With PET-OMAD-S (machine-learned potential), we obtain for ordered In0.5Ga0.5As (space group R3m, #160) an E_f of -0.23 eV/atom.
With PBE, we obtain for a Ge_{Si} center in cobalt nickel silicide (Co3NiSi8) (space group I4/mmm, #139) (6.25% Ge) an average DOS within approximately ±0.4 eV of the Fermi level of 0.259 states/eV per atom.
Calculations on a neutral V_{Cd} center (4-fold site) in Cd2IP (space group P3m1, #156) (36-atom cell) with HSEsol yield a calculated widest gap in the density of states around E_F of 0.645 eV, a calculated HOMO-LUMO energy gap ΔE_HL of 0.000 eV, a net magnetic moment of the simulation cell (spin only) of 2 Bohr magnetons and a maximum spin magnetic moment on a single atom of 0.229 Bohr magnetons.
With HSE06, we obtain for a sheet of SnSe a calculated E_gap of 1.21 eV.
With SevenNet-0 (machine-learned potential), we obtain for an I_{S} center in niobium lead sulfide (NbPbS2) (space group P6_3/mmc, #194) (1 in 16) a substitution energy of 1.11 eV.
With r2SCAN, we obtain for the (010) face of Pb3SSe2 (space group Immm, #71) (6.0 Å film) an average nearest-neighbour interatomic distance of 2.749 Å, an extent of the slab's atomic coordinates along the surface normal of 3.054 Å and a minimum interatomic distance of 2.664 Å.
Calculations on the (111) face of vacancy-ordered double perovskite cesium tin(IV) iodide (20.0 Å film) with PBE+D3 (remark: doubtful: the gap is so narrow that the bands may be crossed or inverted) yield a calculated minimum direct band gap of 0.091 eV.
With LDA, we obtain for indium gallium aluminum oxide (InGa2AlO6) (space group R3, #146) a K_0 of 218 GPa.
With PBEsol+D3(BJ), we obtain for the (101) face of tetragonal germanium dioxide (7.3 Å film) a calculated minimum direct band gap of 1.971 eV. In the lab, bulk GeO2 (rutile, P42/mnm) shows a band gap of 4.68 eV.
With HSE06@PBE, we obtain for a sheet of Hf2ZrSe6 (space group C2/m) (2 layers) a calculated E_gap of 1.13 eV.
Calculations on a Mo_{Ti} center in ordered Hf0.75Ti0.25C (space group Pmmm, #47) (1 in 4) with SCAN yield an average DOS within approximately ±0.4 eV of the Fermi level of 0.198 states/eV per atom.
Calculations on the (11-20) face of CGe4Sn (space group P3m1, #156) (7.7 Å film) with PBEsol yield a calculated E_gap of 0.00 eV.
With PBE+D3(BJ), we obtain for a sheet of BiSbSe2Te (space group C2/m) (2 layers) an average nearest-neighbour interatomic distance of 2.879 Å, a distance between the outermost atomic planes of 16.91 Å and a mean layer spacing of 9.648 Å.
With r2SCAN, we obtain for a neutral In_{As} center (site 4 of 4) in As4In6PSb (space group Pm, #6) (24-atom cell, from the pure elements) (remark: doubtful) a formation energy E_f of 2.03 eV.
With PBEsol, we obtain for the (110) face of tantalum titanium carbide (TaTiC2) (space group P4/mmm, #123) (4.4 Å film) a surface energy σ of 2.07 J m⁻².
Calculations on a Ti_{Ta} center in barium tantalum oxide (Ba4Ta2O9) (space group P6_3/m, #176) (1 in 4) with r2SCAN yield a net magnetic moment of the simulation cell (spin only) of 1 Bohr magnetons and a maximum spin magnetic moment on a single atom of 0.214 Bohr magnetons.
With PBEsol, we obtain for WCu (space group P4/mmm) (under -3% of biaxial strain in the (001) plane) a unit cell dimension a of 2.540 Å and a c-axis lattice parameter of 4.103 Å.
With r²SCAN+D3(BJ), we obtain for the (110) surface of CsKF2 (space group P4/mmm) (8.6 Å film) a CBM depth below vacuum of 0.35 eV.
With PBE+rVV10L, we obtain for the (111) surface of diamond-cubic Ge (space group Fd-3m) (16.4 Å film, hydrogen-capped) a CBM depth below vacuum of 4.11 eV.
With PBE, we obtain for a Pb_{Ge} center (next to 2 Ge, 2 Ni and 4 Pd) in GeNiPdSi (space group Pm, #6) (1 in 8) an average DOS within approximately ±0.4 eV of the Fermi level of 0.301 states/eV per atom.
Calculations on CaAl2Ge2 (space group P-3m1) with PBEsol+D3(BJ) yield an average DOS within approximately ±0.2 eV of the Fermi level of 0.114 states/eV per atom.
Calculations on the (11-20) face of iron palladium (space group R-3m, #166) (5.4 Å film) with LDA (remark: doubtful: it includes the strain energy of another functional's geometry) yield a surface energy σ of 2.35 J m⁻².
With PET-OMAD-S+D3(BJ) (machine-learned potential), we obtain for a sheet of InGaSSe (space group P3m1) (4 layers) a cleavage energy E_cl of 0.44 J m⁻².
Calculations on ordered WS0.5Se1.5 (space group P2_1/m, #11) with HSE06@PBE yield a calculated E_gap of 1.26 eV.
With PBE, we obtain for the (100) face of cobalt cadmium arsenide (CoCdAs) (space group P4/nmm, #129) (8.0 Å film) a net magnetization of 0.00 μB per atom.
Calculations on Ge substituting for Al in GaAlP2 (space group R3m) (14.3% Ge) with PBE yield a unit cell dimension a of 3.903 Å, a c-axis lattice parameter of 19.06 Å, a mean dopant–neighbour distance over the 4 closest atoms of 2.428 Å and a relative variation of the volume per atom of 0.398 %.
Calculations on SeTe2Zn3 (space group P3m1, #156) with PBE yield a calculated widest gap in the density of states around E_F of 0.599 eV and a calculated HOMO-LUMO energy gap ΔE_HL of 0.599 eV.
With HSE03, we obtain for the (11-20) face of ordered Mg0.25Zn0.75O (space group R-3m, #166) (7.6 Å film) (remark: doubtful: the step to a band edge, which was taken from another method's bands, may not hold here) a CBM depth below vacuum of 4.08 eV.
With PBE, we obtain for the (11-20) surface of SrAlGe (space group P-6m2) (8.7 Å film) an average nearest-neighbour interatomic distance of 2.786 Å, an extent of the slab's atomic coordinates along the surface normal of 6.842 Å and a minimum interatomic distance of 2.475 Å.
With PBE, we obtain for a neutral Sc vacancy (site 2 of 2) in Sc2YInAl2N6 (space group P1) (36-atom cell) a net magnetic moment of the simulation cell (spin only) of 3 Bohr magnetons and a maximum spin magnetic moment on a single atom of 0.509 Bohr magnetons.
With r2SCAN, we obtain for the (11-20) surface of Ge3C (space group P3m1) (3.6 Å film) an average DOS within approximately ±0.2 eV of the Fermi level of 0.141 states/eV per atom.
With PET-OMat-S (machine-learned potential), we obtain for a neutral Ni-on-Pt antisite in FePtNi6 (space group P4/mmm) (32-atom cell, from the pure elements) a formation energy E_f of 0.35 eV.